Simulation summary

MgCdSeS (#156) (T = 300 K) was studied in r2SCAN+rVV10, where its 50% thermal conductivity accumulation frequency equals 48 1/cm and its 90% thermal conductivity accumulation frequency equals 139 1/cm. PbFeO(BO3) (#62) (T = 600 K) was studied in r2SCAN+U, where its 50% thermal conductivity accumulation frequency equals 40 1/cm and its 90% thermal conductivity accumulation frequency equals 242 1/cm. PtAg3 (#221) (T = 300 K) was studied in r2SCAN, where its 50% thermal conductivity accumulation frequency equals 66 1/cm and its 90% thermal conductivity accumulation frequency equals 128 1/cm. Ag2CdSiSe2S2 (#42) (T = 300 K) was studied in r2SCAN, where its 50% thermal conductivity accumulation frequency equals 26 1/cm and its 90% thermal conductivity accumulation frequency equals 140 1/cm. ZnCrN2 (Pna21) (at 600 K) was studied in r2SCAN, where its 50% thermal conductivity accumulation frequency equals 69 1/cm and its 90% thermal conductivity accumulation frequency equals 122 1/cm. ZnS2O6F2 (#147) (T = 300 K) was studied in r2SCAN+rVV10, where its 50% thermal conductivity accumulation frequency equals 52 1/cm and its 90% thermal conductivity accumulation frequency equals 143 1/cm. Ba3As2P (#189) (T = 300 K) was studied in r2SCAN+rVV10, where its 50% thermal conductivity accumulation frequency equals 39 1/cm and its 90% thermal conductivity accumulation frequency equals 83 1/cm. Within r2SCAN, SrPtSbO6 (#149) (T = 600 K) is found to have a 50% thermal conductivity accumulation frequency of 61 1/cm and a 90% thermal conductivity accumulation frequency of 151 1/cm.